According to mBEEF, W4ReS9Te in Cm has an average DOS within approximately ±0.4 eV of the Fermi level of 0.280 states/eV per atom, a spin polarisation of the electronic states near the Fermi level of 14.52 % and a highest spin moment of any atom of 0.622 Bohr magnetons.
At the DFT-HSE06 level, a neutral missing Ag atom (v_Ag) in CoNi2AgAl4 intermetallic in P4/mmm (32-atom cell) shows an average DOS within approximately ±0.4 eV of the Fermi level of 0.218 states/eV per atom, a spin polarisation of the electronic states near the Fermi level of -11.02 % and a highest spin moment of any atom of 1.472 Bohr magnetons.
According to DFT-r2SCAN, a neutral Ti-on-Nb antisite (site 2 of 2) in TiNb in I4/mmm (32-atom cell) has an average DOS within approximately ±0.4 eV of the Fermi level of 1.529 states/eV per atom.
At the vdW-DF-cx level, a neutral Bi antisite on the Co site (Bi_Co) in bismuth cobaltate in Pnma (40-atom cell) shows an average DOS within approximately ±0.4 eV of the Fermi level of 0.416 states/eV per atom, a spin polarisation of the electronic states near the Fermi level of 1.42 %, a total spin moment per cell of 0.409 Bohr magnetons and a highest spin moment of any atom of 0.081 Bohr magnetons.
At the DFT-HSE06 level, V6Cr2Mo3In intermetallic in Immm shows an average DOS within approximately ±0.4 eV of the Fermi level of 0.548 states/eV per atom and a mixing enthalpy with respect to Immm V6Cr5In and Immm V6Mo5In of 20.38 meV atom⁻¹.
At the DFT-r2SCAN level, a neutral In antisite on the Ni site (In_Ni) in La2Pt3NiIn2 intermetallic in P3m1 (32-atom cell) shows an average DOS within approximately ±0.4 eV of the Fermi level of 0.516 states/eV per atom.
At the DFT-PBEsol level, RhNi5Cu6 intermetallic in P2/m shows an average DOS within approximately ±0.4 eV of the Fermi level of 1.484 states/eV per atom, a spin polarisation of the electronic states near the Fermi level of -12.54 % and a highest spin moment of any atom of 0.242 Bohr magnetons.
At the EV93 level, In substituting for Pd in La4PdZn in P4/mcc (1 in 4) shows an average DOS within approximately ±0.4 eV of the Fermi level of 1.337 states/eV per atom.
At the DFT-HSE06 level, Cr substituting for Ti (Cr_Ti) (site 2 of 2) in gamma-trititanium pentaoxide (1 in 12) (remark: doubtful: the cells may be in different spin or electronic states, so their differences needn't come from the stated change) shows an average DOS within approximately ±0.4 eV of the Fermi level of 0.017 states/eV per atom.
According to GAM, a neutral Sn antisite on the Cd site (Sn_Cd) (site 2 of 3) in Cd5Sn3Se8 (cadmium tin selenide) in R-3m (32-atom cell) has an average DOS within approximately ±0.4 eV of the Fermi level of 0.150 states/eV per atom.
According to DFT-r2SCAN, TiMo3S2Te6 in P3m1 has an average DOS within approximately ±0.4 eV of the Fermi level of 0.259 states/eV per atom.
At the TASK level, Hf2TaSnS8 (hafnium tantalum tin sulfide) in P3m1 shows an average DOS within approximately ±0.4 eV of the Fermi level of 0.166 states/eV per atom.